Calculated properties

r²SCAN+rVV10 run on ordered Ga0.75Al0.25Sb [P-43m] finished: energy separation between the two highest valence bands = 0.00 eV
r2SCAN run on SrAu5Si2Bi [P4/mmm] finished: abs. cross section per particle volume (small sphere in water, 400–700 nm) = 15 μm²/μm³, abs. cross section per particle volume (small sphere in water, 700–1350 nm) = 6.8 μm²/μm³
r2SCAN run on AlFe2Si [P4/mmm] finished: mean Bader atomic volume of iron = 13.6 Å^3, mean Bader atomic volume of aluminum = 4.0 Å^3, mean Bader atomic volume of silicon = 11.6 Å^3
r2SCAN run on Ba2PdAuAl4 [Amm2] finished: number of electrons in occupied 3p states per Al atom = 2.5, centre of gravity of the occupied Al 3p states with respect to the Fermi energy = -2.65 eV
HSE06 run on Ca2AsAt [R-3m] finished: theoretical energy gap = 2.3 eV
r²SCAN+U run on TiFeBa2O6 [Fm-3m] finished: VBM offset between the two spin channels = 0.11 eV, width of the fully spin-polarized energy window above the CBM = 0.96 eV
r2SCAN run on ZnFe2Zr6 [Immm] finished: PDOS(EF) of zirconium 4d orbitals per eV per atom of Zr = 0.80, PDOS(EF) of iron 3d orbitals per eV per atom of Fe = 0.46, PDOS(EF) of zinc 3d orbitals per eV per atom of Zn = 0.013
r2SCAN run on Ag7NaCl12 [Im-3] finished: formation energy from the elements = -0.7 eV atom⁻¹
r2SCAN run on CoMnAs2 [Pmc2_1] finished: dNN(Co–As) = 2.37 Å, dNN(Mn–As) = 2.46 Å
r2SCAN run on Zn3Pt3Pd2 [Immm] finished: elastic constant C44 = 92.5 GPa, elastic constant C55 = 80.0 GPa, elastic constant C66 = 68.2 GPa
r2SCAN run on Al2Ga2Mg3 [Immm] finished: unscreened free-electron (Drude) plasma energy = 8.03 eV, lowest plasmon energy ħω_pl = 13.53 eV, plasmonic figure of merit −ε′/ε″ at 633 nm = 1.0, αs (opaque sample) = 18 %, luminous transmittance of a 10 nm thick film = 12 %, width of the hyperbolic region = 0.00 eV
r²SCAN shifted to the HSE06 gap run on Er5O10Se2Cl3 [C2/m] finished: long-wavelength index of refraction = 1.90, high-frequency relative permittivity = 3.60, refractive index n (λ = 589 nm) = 1.93, optical anisotropy Δn in the long-wavelength limit = 0.099, Δn(589 nm) = 0.106, V-number = 43
r2SCAN run on AlGaCu [P4_2/mmc] finished: L* (CIELAB colour) = 82, redness (a*) = -5, yellowness (b*) = -9, colour coordinate C* (CIELAB) = 10
r²SCAN+U run on Na3CoCO7P [P2_1] finished: magnetic moment = 0.0 μB per atom
r2SCAN run on La2Rh3IrGa4 [P-4m2] finished: mean Bader atomic volume of lanthanum = 21.0 Å^3, mean Bader atomic volume of rhodium = 21.6 Å^3, mean Bader atomic volume of iridium = 22.3 Å^3, mean Bader atomic volume of gallium = 14.8 Å^3
r²SCAN+rVV10 run on MnSr3As3 [Pnma] finished: manganese site moment = 3.94 μ_B
r2SCAN run on Cu8SrP4 [I4/m] finished: bulk resistivity times mean free path along the axis where the product is largest = 31.5 ×10⁻¹⁶ Ω m²
r2SCAN run on Ca2LaGa4 [Immm] finished: interband ε2 at 0.5 eV = 19, interband ε2 at 0.75 eV = 24, interband ε2 at 1 eV = 24, interband ε2 at 1.25 eV = 17, interband ε2 at 1.5 eV = 19, interband ε2 at 2 eV = 17
r2SCAN run on Ag4Y3Ca [P4/mmm] finished: L* (CIELAB colour) = 69, redness (a*) = 2, yellowness (b*) = 3, colour coordinate C* (CIELAB) = 4
r2SCAN run on Sr2Ir3Ga9 [C2/c] finished: bare plasma frequency ωpl = 3.08 eV, root-mean-square Fermi velocity = 4.37 ×10⁵ m/s, ρ0 × λ = 24.5 ×10⁻¹⁶ Ω m², min. plasma freq. = 1.78 eV, largest intraband plasma frequency = 3.66 eV, figure of merit ρλ along the optimal transport axis = 18.2 ×10⁻¹⁶ Ω m²
HSE06 run on Hf3BaN4 [P6_3/mmc] finished: theoretical energy gap = 0.0 eV
r²SCAN+U run on Pu2CrBa3O9 [P3m1] finished: theoretical energy gap = 1.4 eV
r2SCAN run on MoCrNiRh [Pmmm] finished: magnitude of CQ(Cr) = 4.91 MHz, highest ν_NQR(Cr) = 2.58 MHz, principal component of the electric field gradient at the nickel site = 0.65 ×10²¹ V/m², EFG asymmetry (Ni) = 0.59, magnitude of CQ(Ni) = 2.53 MHz, highest ν_NQR(Ni) = 1.34 MHz
r2SCAN run on MgAl2O4 [R3m] finished: formation energy from the elements = -3.2 eV atom⁻¹ [observed: MgAl2O4 (spinel, Fd-3m): formation enthalpy = -2299.3 kJ/mol (298 K)]